crystal, symmetry, case, functional, remark, summed spin population Σρ(C) [electrons], summed spin population Σρ(F) [electrons], summed spin population Σρ(Si) [electrons]
4H-SiC, P63mc, "complex formed by a silicon monovacancy and substitutional fluorine on the carbon site, 4H polytype, charge +2, spin 3/2, on the hexagonal site of Si and the quasi-cubic site of C, about Cs symmetry", DD-PBE0 on HSE06 geometries, a state with opposed spins is lower; not HSE06's ground state, 2.79, 0.02, 0.19